DFT results

monoclinic ZrO2 (space group P21/c), C on O's site next to Nb on Zr's site, charge -1, on the O site with 4 Zr at 2.15 to 2.27 Å; r²SCAN; O Bader charge (mean of 2 atoms, 3.2 Å from defect centre) -1.29 e; O Bader charge (mean of 2 atoms, 3.4 Å from defect centre) -1.30 e; net atomic charge from Bader analysis for one O atom 3.5 Å from the center of the defect -1.36 e; net atomic charge from Bader analysis for one O atom 3.7 Å from the center of the defect -1.36 e; net atomic charge from Bader analysis for one O atom 4.4 Å from the center of the defect -1.30 e; net atomic charge from Bader analysis for one O atom 4.7 Å from the center of the defect -1.30 e
hydroxylated monoclinic HfO2(001), with 7.6 bridging OH per nm², O atom (bonded to H and O, and to Hf of the surface) of intact adsorbed H2O2, coverage 0.95 per nm²; r2SCAN on r2SCAN+rVV10 geometries; Q_Bader of O (ground state) -0.71 e